Simulation summary

With HSE06, we obtain for Hg2MnZnS2Se2 (space group P1) ((001)-plane biaxial strain: +3%) a largest local magnetic moment (spin contribution) of 4.485 Bohr magnetons.
With PBEsol, we obtain for ScGaAl2N4 (space group P-42m) a static dielectric constant of 10.5.
With PBEsol, we obtain for alpha-diplatinum silicide ((100)-plane biaxial strain: -2.4%) a lowest optical phonon frequency at Γ (imaginary shown as negative) of 153.6 1/cm.
With mBJ, we obtain for PbSnTe2 (space group R3m) a calculated lowest direct band-gap energy E_dir of 1.318 eV.
Calculations on Li2BeSnSe4 (space group I-4) with MACE-MPA-0 (machine-learned potential) yield an E_f of -0.84 eV per atom.
With HSE06, we obtain for AgSnSb (space group F-43m) (+1.5% uniaxial strain along [001]) a volume of 26.4 A^3/atom.
Calculations on ZnIn3PTeSe3 (space group P1) with PET-MAD-S 1.6 (machine-learned potential) yield an E_f of -0.62 eV per atom.
Calculations on Rb2Ga2SiGe (space group P-6m2) (+3% biaxial strain in the (0001) plane) with HSE06 yield an a of 4.348 Å, a c of 11.57 Å, a D_calc of 3.604 g cm⁻³, an average distance from each atom to its closest neighbor of 2.948 Å, a shortest center-to-vertex distance in the Ge coordination polyhedron of 2.511 Å and a largest Ge–ligand distance in the first coordination shell of 2.511 Å.
With rev-vdW-DF2, we obtain for Rb2Na2HfTe4 (space group C222) an E_f of -0.93 eV per atom.
Calculations on FeC2N2Se2 (space group C2/m) with rVV10 (remark: not the ground state) yield a volume of 18.4 A^3/atom.
With r2SCAN+rVV10, we obtain for YSc2GaO (space group P4/mmm) a volume of 17.8 A^3/atom.
Calculations on Mg2WPt3 (space group P4/mmm) with MACE-MPA-0 (machine-learned potential) yield a volume of 15.6 A^3/atom.
Calculations on MgHfZrZn (space group P4mm) with PBEsol yield a volume of 19.7 A^3/atom.
With PET-OMAD-S (machine-learned potential), we obtain for KRhSe2 (space group R3m) an elastic modulus C44 of 25.16 GPa, a Voigt-Reuss-Hill Poisson ratio ν_VRH of 0.291, a polycrystalline longitudinal sound velocity of 4.070 km/s, a polycrystalline transverse sound velocity of 2.209 km/s and a Debye characteristic temperature from elastic data of 260.6 K.
With PBEsol, we obtain for strontium carbonate (space group R3m) an E_f of -2.34 eV per atom. Experimentally, SrCO3 (Pnma) has a formation enthalpy of -1218.4 kJ/mol (298 K).
With r2SCAN, we obtain for LuVS4 (space group C2/c) a lowest optical phonon frequency at Γ (imaginary shown as negative) of 31.42 1/cm.
With PET-MAD-S 1.6 (machine-learned potential), we obtain for CdSnF6 (space group P312) an E_f of -2.66 eV per atom.
With PET-OMat-S (machine-learned potential), we obtain for RbLiZnS2 (space group C2/c) a volume of 22.9 A^3/atom.
With revTPSS, we obtain for CuPS (space group Pmn21) (remark: doubtful: it includes the strain energy of another functional's geometry) an E_f of -0.03 eV per atom.
Calculations on infinite-layer CaCuO2 (+3% biaxial strain in (100), no Poisson relaxation) with PBEsol yield a calculated band gap of 0.00 eV. Experimentally, unstrained CaCuO2 (P4/mmm) has a band gap of 1.5 eV.
With MACE-MPA-0 (machine-learned potential), we obtain for rock-salt scandium monoselenide ((001)-plane biaxial strain: +1%) a lowest optical phonon frequency at Γ (imaginary shown as negative) of 177.5 1/cm.
Calculations on Sc6Ag4AlIn (space group I4/mmm) (constrained to the Sc6Cu4AlIn lattice) with PET-OMat-S (machine-learned potential) (remark: without LO-TO splitting) yield an ω_max(Γ) of 319 1/cm.
Calculations on Mg2Cd3S5 (space group R-3m) ((10-10)-plane biaxial strain: +1%) with PBEsol (remark: doubtful) yield a mean clamped-ion dielectric constant of 7.567 and an isotropically averaged refractive index n(λ → ∞) of 2.751.
Calculations on Sr2CN2F2 (space group P-3m1) (-0.5% [1-100] uniaxial strain) with optB88-vdW (remark: without LO-TO splitting) yield an ω_max(Γ) of 2072 1/cm.
Calculations on Zn4HgSTe4 (space group R3m) with r2SCAN yield an E_f of -0.50 eV per atom.
Calculations on Ag2CuVTe4 (space group P-42m) with LDA (remark: doubtful) yield a conduction-band effective mass of 1.48 m_e.
With DSH, we obtain for AuInTe2 (space group P1) ((001)-plane biaxial strain: -0.8%) a calculated lowest direct band-gap energy E_dir of 1.727 eV.
With HSE06, we obtain for Ru2Si (space group Fm-3m) (at p = 4 GPa) a lowest optical phonon frequency at Γ (imaginary shown as negative) of 167.8 1/cm.
Calculations on 2H-SiGe ((0001)-plane biaxial strain: +2.4%) with PBEsol on HSE06 bands + SOC yield a cross-plane electron mobility (normal to the strained plane, 300 K) of 674.0 cm² V⁻¹ s⁻¹.
Calculations on BaAg2SnS2Te2 (space group C2) with r2SCAN+SOC yield a mh* (harmonic average over directions) of 0.522 m_e.
Calculations on Sr2Zn2GeSn (space group P-6m2) (constrained to the Ba2Zn2GeSn lattice) with r2SCAN (remark: doubtful) yield a bulk resistivity at room temperature of 108.2 μΩ-cm.
With PBEsol, we obtain for CaCdSn3O8 (space group Cm) a K0 of 117 GPa.